With r2SCAN, we obtain for Cl at an interstitial site in zinc-blende aluminum phosphide a minimum Cl–Al interatomic distance in charge state +1 of 2.17 Å.